Simulation summary

When interstitial Ta in diamond cubic Si [Fd-3m] (charge +1, spin 1, about C3v symmetry) is calculated with r2SCAN on HSE06 geometries (remark: the ground state is unsure; sensitive to the k-mesh), the spin population summed over all Si atoms is 1.36 electrons and the spin population summed over all Ta atoms is 0.64 electrons.

We ran PBEsol on Al–Ti vacancy pair in titanium trialuminide [No. 139] (D0_22 structure) (remark: not checked against measurements) and found that its binding energy of the complex for Al vacancy and Ti vacancy (positive = bound) is 0.36 eV.

When an ordered monolayer of the carboxylic acid C13H10O2 (R-COOH → RCOO* + H*, R = biphenyl-4-yl, H* on a surface anion) on pristine (0001) face of the α polymorph of Al$_{2}$O$_{3}$ (areal density 2.56 nm⁻², 1-molecule supercell) is calculated with optB88-vdW on rev-vdW-DF2 geometries (remark: not checked against measurements), the ΔE$_{rxn}$ per molecule (vs uncoated surface + gas, negative if favourable) is -3.15 eV.

When the gas-phase reaction Cu(nacnac)(OH2) → Cu(nacnac) + H2O (nacnac: N,N'-dimethyl-2,4-pentanediiminato) is calculated with a collision-limit estimate on ωB97M-V//PBE0-D3(BJ) (remark: not checked against measurements), the common logarithm of an upper bound on the high-pressure-limit rate constant in s⁻¹ at 200 °C is 12.6.

When F-43m InAs with [Sn_In] = 1.1×10²¹ cm⁻³ (6.25% of In sites) (periodically repeated neutral impurity, at the pure host's r2SCAN+rVV10 lattice constants, SOC not included) is calculated with LAK on r2SCAN geometries (remark: not checked against measurements), the free-electron count per dopant is 1.

When the (0001) intrinsic stacking fault with ...ABABCBCB... stacking in gallium nitride [No. 186] (p-type, carrier concentration 2×10²⁰ cm⁻³) is calculated with PBEsol on r2SCAN geometries (remark: not checked against measurements), the fault energy per unit area is 20.3 mJ/m².

We ran HSE06 on interstitial O near the a-HfO$_{2}$/a-InGaZn$_{4}$O$_{7}$ interface (3.3 Å into the amorphous InGaZn4O7 from interface 1, bonded to 1 O + 2 Zn at charge 0, bonded to 1 Hf + 3 Zn at charge -2) (remark: one site in one model; the defect moves or rebonds away from this site; its depth differs with its charge; this method missed its lab check) and found that its isotropic 17O hyperfine parameter at the most spin-polarized atom in charge state -1 is -47.0 MHz.

We ran r2SCAN on an O atom (neighbours Ga at 1.88 Å (which has 4 O), Zn at 1.98 Å (4 O), Zn at 2.05 Å (3 O), In at 2.42 Å (5 O); 2.87 Å from the defect) at an O vacancy (charge +1; the missing O was bonded to 1 In and 3 Zn; nearest metals Zn at 1.9 Å, Zn at 2.1 Å, In at 2.1 Å, Zn at 2.5 Å and Ga at 3.3 Å) in amorphous InGaZnO4 (remark: a learned potential made the glass; it may ionize in a larger cell; this form is never the stable one in HSE06) and found that its N$_{s}$↑ − N$_{s}$↓ in the atom's PAW sphere is 0.015 electrons and its p spin population ρ$_{p}$ inside the atom's PAW sphere is 0.041 electrons.

When a surface O atom (bonded to H and Si, and to Al of the adsorbate; donating an H bond to Cl; level with the adsorbate-free surface's top heavy atom) beside the adsorbed product of the step Al-O-H* + HfCl4 → Al-O-HfCl3* + HCl (earlier: AlMe3 monomer binds at O-H and loses Me as CH4, then H2O replaces the grafted group's Me with OH, releasing CH4 (twice)) on α-cristobalite SiO2(101) with 4.9 single silanols per nm² (coverage 0.61 per nm²) is calculated with r2SCAN+rVV10 (remark: the product may have lower forms), the length of the O–H bond is 1.00 Å, the length of the O–Si bond is 1.68 Å, the interatomic distance of the O-Al bond (substrate to adsorbate) is 1.93 Å and the donated H-bond length (H···Cl) is 2.05 Å.

When O vacancy in amorphous In–Ga–Zn–O with a cation ratio In:Ga:Zn of 1:4:1 (averaged over sites, Fermi level at E$_{C}$, chemical potential from ½O$_{2}$) is calculated with HISS (remark: a learned potential made the glass; not checked against measurements), the ΔE$_{f}$ (charge +2) is 5.12 eV.

We ran ωB97M-V//ωB97X-D3(BJ) on gaseous RuBr2⁻ (anion of: ruthenium dibromide) and found that its multiplicity of the electronic ground state is 4.

We ran r2SCAN+rVV10 + SOC on Al adatom on a freestanding 2H-WSe$_{2}$ monolayer (remark: such values missed their lab check) and found that its (+/0) thermodynamic transition level above the valence band edge is 0.99 eV, its (+/0) thermodynamic transition level below the conduction band edge is 0.42 eV, its CTL (+1/0) w.r.t. vacuum is -4.10 eV, its (0/-) thermodynamic transition level above the valence band edge is 1.70 eV, its (0/-) thermodynamic transition level below the conduction band edge is -0.29 eV and its CTL (0/-1) w.r.t. vacuum is -3.39 eV.